Relaxed structures from a DFT study of these cases:
- tetrakis(dimethylamido)hafnium adsorbed on a full inhibitor layer of butylphosphonic acid (bound by BuPO3H2 → PC4H10O3* + ½ H2; 4.8 per nm²) on bare Pt(111)
- the reaction Hf(NMe2)4 → Hf(NMe2)3* + NMe2* (Hf(NMe2)4 = tetrakis(dimethylamido)hafnium) at a full inhibitor layer of butylphosphonic acid (bound by BuPO3H2 → PC4H10O3* + ½ H2; 4.8 per nm²) on bare Pt(111)
- the reaction Hf(NMe2)4 → C8H23HfN4* + H* (by C-H scission; Hf(NMe2)4 = tetrakis(dimethylamido)hafnium) at a full inhibitor layer of butylphosphonic acid (bound by BuPO3H2 → PC4H10O3* + ½ H2; 4.8 per nm²) on bare Pt(111)
- the reaction [C4H9O3P]H* + Hf(NMe2)4 → [C4H9O3P]Hf(NMe2)3* + HNMe2 (Hf(NMe2)4 = tetrakis(dimethylamido)hafnium) at a full inhibitor layer of butylphosphonic acid (bound by BuPO3H2 → PC4H10O3* + ½ H2; 4.8 per nm²) on bare Pt(111)
- tetrakis(dimethylamido)hafnium adsorbed on a full inhibitor layer of butylphosphonic acid (bound by BuPO3H2 → PC4H10O3* + ½ H2; 4.8 per nm²), less one molecule per cell, on bare Pt(111)
- the reaction Hf(NMe2)4 → C8H23HfN4* + H* (by C-H scission; Hf(NMe2)4 = tetrakis(dimethylamido)hafnium) at a full inhibitor layer of butylphosphonic acid (bound by BuPO3H2 → PC4H10O3* + ½ H2; 4.8 per nm²), less one molecule per cell, on bare Pt(111)
- the reaction Hf(NMe2)4 → Hf(NMe2)3* + NMe2* (Hf(NMe2)4 = tetrakis(dimethylamido)hafnium) at a full inhibitor layer of butylphosphonic acid (bound by BuPO3H2 → PC4H10O3* + ½ H2; 4.8 per nm²), less one molecule per cell, on bare Pt(111)
- the reaction [C4H9O3P]H* + Hf(NMe2)4 → [C4H9O3P]Hf(NMe2)3* + HNMe2 (Hf(NMe2)4 = tetrakis(dimethylamido)hafnium) at a full inhibitor layer of butylphosphonic acid (bound by BuPO3H2 → PC4H10O3* + ½ H2; 4.8 per nm²), less one molecule per cell, on bare Pt(111)

They can include metastable forms and reference structures, such as a clean host or a free molecule. Learned potentials proposed many of the starting structures, and made any amorphous part.

A slab (C34H87HfN3O21P7Pt100), relaxed in r2SCAN+rVV10 with the first 50 atoms held:
253
Lattice="13.878 0 0 -6.939 12.0187 0 0 0 32.5" pbc="T T F"
Pt 0 1.602 6
Pt 2.776 1.602 6
Pt 5.551 1.602 6
Pt 8.327 1.602 6
Pt 11.102 1.602 6
Pt -1.388 4.006 6
Pt 1.388 4.006 6
Pt 4.163 4.006 6
Pt 6.939 4.006 6
Pt 9.715 4.006 6
Pt -2.776 6.41 6
Pt 0 6.41 6
Pt 2.776 6.41 6
Pt 5.551 6.41 6
Pt 8.327 6.41 6
Pt -4.163 8.814 6
Pt -1.388 8.814 6
Pt 1.388 8.814 6
Pt 4.163 8.814 6
Pt 6.939 8.814 6
Pt -5.551 11.217 6
Pt -2.776 11.217 6
Pt 0 11.217 6
Pt 2.776 11.217 6
Pt 5.551 11.217 6
Pt 1.388 0.801 8.266
Pt 4.163 0.801 8.266
Pt 6.939 0.801 8.266
Pt 9.715 0.801 8.266
Pt 12.49 0.801 8.266
Pt 0 3.205 8.266
Pt 2.776 3.205 8.266
Pt 5.551 3.205 8.266
Pt 8.327 3.205 8.266
Pt 11.102 3.205 8.266
Pt -1.388 5.609 8.266
Pt 1.388 5.609 8.266
Pt 4.163 5.609 8.266
Pt 6.939 5.609 8.266
Pt 9.715 5.609 8.266
Pt -2.776 8.012 8.266
Pt 0 8.012 8.266
Pt 2.776 8.012 8.266
Pt 5.551 8.012 8.266
Pt 8.327 8.012 8.266
Pt -4.163 10.416 8.266
Pt -1.388 10.416 8.266
Pt 1.388 10.416 8.266
Pt 4.163 10.416 8.266
Pt 6.939 10.416 8.266
Pt 0.006 0.02 10.527
Pt 8.323 0.02 10.532
Pt -1.376 2.401 10.527
Pt 1.381 2.391 10.52
Pt 4.173 2.409 10.519
Pt 6.96 2.39 10.542
Pt 9.706 2.402 10.525
Pt -2.777 4.824 10.524
Pt 0.005 4.814 10.489
Pt 2.793 4.796 10.524
Pt 5.546 4.793 10.525
Pt 8.323 4.814 10.498
Pt -4.142 7.205 10.545
Pt -1.405 7.21 10.53
Pt 1.385 7.228 10.522
Pt 4.168 7.21 10.494
Pt 6.951 7.23 10.53
Pt -2.772 9.628 10.529
Pt 0.016 9.609 10.537
Pt 2.759 9.613 10.525
Pt 5.57 9.612 10.528
Pt 8.32 9.608 10.525
Pt -4.144 12.005 10.532
Pt -1.397 12.006 10.527
Pt 4.163 12.015 10.493
Pt 2.775 1.61 12.757
Pt 5.557 1.6 12.771
Pt 11.099 1.611 12.763
Pt -1.398 4.02 12.758
Pt 1.376 4.019 12.756
Pt 6.948 4.018 12.773
Pt 9.724 4.01 12.772
Pt 0.009 6.405 12.77
Pt 2.778 6.417 12.758
Pt 5.551 6.411 12.768
Pt 8.317 6.403 12.78
Pt -4.168 8.815 12.774
Pt -1.388 8.809 12.771
Pt 4.154 8.811 12.753
Pt -5.566 11.22 12.764
Pt 0.01 11.224 12.773
Pt 2.787 11.217 12.776
Pt 5.535 11.231 12.768
Pt 4.157 3.999 12.946
Pt -0.001 1.618 12.964
Pt 8.333 1.603 12.993
Pt -2.773 6.414 12.999
Pt 1.382 8.811 12.988
Pt 6.929 8.821 12.974
Pt -2.781 11.217 12.974
C 0.055 1.69 15.022
C 4.174 3.968 15.003
C 6.919 8.85 15.037
C -2.722 11.197 15.032
C 8.516 1.652 15.051
C -2.645 6.395 15.064
C 1.456 8.754 15.055
H 9.488 2.121 15.237
H -0.069 0.651 15.35
H 1.071 2.012 15.273
H 4.179 2.913 15.3
H 7.224 3.365 15.254
H 5.14 4.404 15.275
H 3.01 5.756 15.311
H -1.688 6.872 15.304
H 1.363 7.698 15.332
H 7.175 7.83 15.339
H -3.948 8.094 15.314
H 2.462 9.1 15.315
H 7.743 9.513 15.322
H -2.612 10.146 15.32
H 5.326 10.287 15.329
H 0.428 10.621 15.323
H -1.8 11.724 15.301
H 8.574 0.61 15.383
H 2.855 0.816 15.36
H 11.898 2.29 15.418
H -0.837 3.63 15.364
H -2.591 5.341 15.354
H 4.811 8.607 15.385
H 2.075 4.275 15.459
H -0.598 9.214 15.507
H -4.829 11.255 15.496
H 9.15 6.544 15.571
H 6.474 1.851 15.73
C -0.961 2.589 15.697
C 3.053 4.723 15.686
C 5.621 9.289 15.682
C 0.402 9.601 15.734
C -3.914 11.816 15.729
C 7.419 2.411 15.767
C -3.797 7.096 15.752
C -0.811 2.497 17.216
C 7.808 2.718 17.215
H 8.686 3.375 17.211
C 3.304 4.747 17.193
C 5.73 9.303 17.21
C -3.693 11.863 17.242
C -3.581 7.258 17.262
H -4.994 8.901 17.342
C 0.596 9.687 17.252
H 6.313 4.269 17.419
H 4.308 5.145 17.366
H -2.664 7.833 17.441
H -0.153 11.711 17.392
H 4.064 0.545 17.455
H 1.45 1.035 17.492
H 13 1.439 17.494
H 0.187 2.838 17.516
H 11.04 3.24 17.492
H 2.277 6.626 17.516
H 1.63 9.965 17.473
H 6.45 10.067 17.524
H 3.928 10.484 17.505
H 3.296 3.728 17.596
H 6.121 8.341 17.556
H 3.686 8.741 17.622
H -3.366 10.881 17.6
H 8.114 1.804 17.737
H -3.448 6.28 17.737
H 0.423 8.707 17.715
H -1.383 10.484 17.653
H 8.207 7.344 17.806
H 1.295 5.222 17.929
C 9.099 7.974 17.886
C 4.377 9.553 17.873
C -0.338 10.736 17.857
C 1.991 0.244 18.018
C -1.866 3.288 17.995
C 6.672 3.399 17.979
C 2.314 5.622 17.957
H 5.817 2.725 18.107
H -1.602 4.344 18.097
H -5.635 11.418 18.129
O 11.191 1.17 19.29
O 8.135 5.115 19.484
P 2.368 0.893 19.65
O 2.988 2.245 19.561
P 11.774 2.563 19.616
P 7.176 3.985 19.603
P -4.599 8.426 19.61
P -0.147 10.957 19.627
H 11.534 0.292 19.709
P 2.809 5.822 19.67
O 4.27 6.209 19.728
P 4.463 9.687 19.668
O -3.421 9.335 19.833
O 6.082 0.31 19.996
H 4.946 7.574 20.035
O 8.015 9.282 19.997
O 1.279 11.06 20.032
H 2.685 3.621 20.1
H 8.853 6.296 20.112
H 7.147 8.847 20.127
H -1.816 9.549 20.125
H 2.283 10.104 20.146
O 5.042 10.975 20.121
H 5.106 0.251 20.15
H 5.316 5.043 20.161
O 5.362 8.489 20.171
O 3.03 9.352 20.215
H -3.664 10.922 20.171
O 7.815 2.745 20.336
O 1.897 6.927 20.304
H 2.308 7.828 20.314
O -3.518 11.909 20.292
H 7.238 1.962 20.375
O -0.776 2.51 20.412
O 5.888 4.277 20.443
O -0.874 9.784 20.358
O 1.108 0.763 20.544
H 0.372 1.45 20.453
O 10.879 3.423 20.503
O 2.444 4.548 20.464
O 9.348 7.127 20.453
H -2.142 6.108 20.739
H -0.602 6.999 20.693
C -1.348 6.546 21.355
H -1.814 7.351 21.941
Hf -1.625 3.737 22.152
N -0.752 5.539 22.219
H 9.379 2.646 22.384
H 1.145 3.155 22.546
H 1.093 6.508 22.551
H 8.515 4.058 22.987
H 1.121 1.476 23.097
C 0.255 6.078 23.107
C 9.344 3.367 23.199
C 0.796 2.494 23.349
N 10.595 4.077 23.322
N -0.645 2.575 23.506
H -0.171 6.874 23.735
H 0.639 5.298 23.766
H 9.093 2.842 24.133
H 12.974 0.634 24.292
H 1.313 2.795 24.271
H 9.777 5.778 24.252
C 10.569 5.031 24.407
C 12.74 1.682 24.526
H -2.356 5.555 24.488
H 11.659 1.782 24.627
H 10.362 4.537 25.368
H -0.682 1.905 25.502
